{"compound": "SiO2 on Si(110) (model 2)", "system": "Si atom (bonded to 4 O at 1.59 to 1.91 Å; 3.4 Å from the defect's centre; 4.1 Å into the amorphous SiO2 from the interface) at a Si dangling bond (backed by three O) (charge +1; 3.2 Å into the amorphous SiO2 from the interface) in a stack", "method": "HSE06", "remark": "one small model of the interface", "intrinsic-atomic-orbital (IAO) charge of Si (ground state) [e]": 1.83}